Computed values

r2SCAN+rVV10 run on RbTmS2 [R-3m], (10-14) surface, ending in S over RbTm (remark: 4f levels left out) finished: calculated surface band gap = 2.65 eV
DFT-r2SCAN run on Li2Ti6O13 [C2/m], (20-1) surface, ending in Li (out of LiO) over O, O (out of LiO) and Ti finished: calculated surface band gap = 3.43 eV